Computed values

Crystal & Method & Remark & Migration barrier of the pair of substitutional Ta and a vacancy on Ru sites (along [1-100]) [eV] & Migration barrier of the pair of substitutional Ta and a vacancy on Ru sites (along [11-2-2]) [eV] \\
\hline
Ta diffusion along the (11-23)[1-100] symmetric tilt grain boundary in hcp Ru & RPBE & the same calculation in r2SCAN missed its lab check & 1.63 & 1.63 \\